Computed values

TaN (P-6m2, #187), vacancy-mediated migration of Al, on the Ta sublattice, in a pair with one Ta vacancy
functional: optB86b-vdW on r2SCAN geometries
remark: not checked against measurements; a structure wasn't relaxed in its final electronic state
solute–vacancy binding enthalpy at 0 K (positive when the pair is bound): 0.54 eV

Ta2N (P-31m, #162), vacancy-mediated migration of W, on the Ta sublattice, in a pair with one Ta vacancy
functional: optB86b-vdW on r2SCAN geometries
remark: not checked against measurements
solute–vacancy binding enthalpy at 0 K (positive when the pair is bound): 0.21 eV

Ti5Si3 (P63/mcm, #193), vacancy-mediated migration of Pt, on the Ti sublattice, in a pair with one Ti vacancy
functional: RPBE on r2SCAN geometries
remark: not checked against measurements; a lower electronic state may exist
solute–vacancy binding enthalpy at 0 K (positive when the pair is bound): 0.48 eV

TiSi2 (Fddd, #70), vacancy-mediated migration of Al, on the Si sublattice, in a pair with one Si vacancy, cell setting with a < b < c
functional: RPBE on r2SCAN geometries
remark: not checked against measurements
solute–vacancy binding enthalpy at 0 K (positive when the pair is bound): 0.04 eV

RuTi (Pm-3m, #221), vacancy-mediated migration of Al, on the Ru sublattice, in a pair with one Ru vacancy
functional: RPBE on r2SCAN geometries
remark: not checked against measurements; a structure wasn't relaxed in its final electronic state
solute–vacancy binding enthalpy at 0 K (positive when the pair is bound): 0.03 eV

Nb2N (P-31m), W migration by the vacancy mechanism, on Nb's site, paired with a vacancy of Nb
functional: r2SCAN meta-GGA
remark: not checked against measurements
solute–vacancy binding enthalpy at 0 K (positive when the pair is bound): 0.21 eV

TaC (Fm-3m, #225), vacancy-mediated migration of W, on the Ta sublattice, in a pair with one Ta vacancy
functional: PBEsol on r2SCAN geometries
remark: not checked against measurements
solute–vacancy binding enthalpy at 0 K (positive when the pair is bound): 0.13 eV

RuAl (Pm-3m, #221), vacancy-mediated migration of Ni, on the Ru sublattice, in a pair with one Ru vacancy
functional: r2SCAN meta-GGA
remark: not checked against measurements
solute–vacancy binding enthalpy at 0 K (positive when the pair is bound): 0.10 eV